Calculated properties

Formula & Space group & System & Theory & Density of electronic states g(E) within roughly 0.2 eV on either side of the Fermi level [states/eV per atom] \\
\hline
Hf6Al2N & Fm-3m & (111) surface, 10.0 Å film & HSE06 hybrid DFT & 0.662 \\